Calculated properties

| crystal | system | theory | remark | ε(+1/0) − E$_{VBM}$, Si$_{0.75}$Ge$_{0.25}$ [eV] | conduction band minimum of Si$_{0.75}$Ge$_{0.25}$ minus the (+1/0) charge transition level [eV] | (+1/0) charge transition level above the VBM of amorphous SiO$_{2}$ [eV] | energy from the +1/0 transition level up to the amorphous SiO$_{2}$ CBM [eV] |
|---|---|---|---|---|---|---|---|
| near-interface V_Ge in a SiO$_{2}$/Si$_{0.75}$Ge$_{0.25}$(110) stack (Si$_{0.75}$Ge$_{0.25}$ strained to the Si lattice) | 6.8 Å into Si$_{0.75}$Ge$_{0.25}$ from interface 1, local environment 1 Ge + 3 Si | hybrid DFT (HSE06) | one site in one model; one charge is only metastable; a nearby site is lower; a lower state of another sort isn't counted; not converged with the cell's size; this method missed its lab check | -0.30 | 1.20 | 3.52 | 3.95 |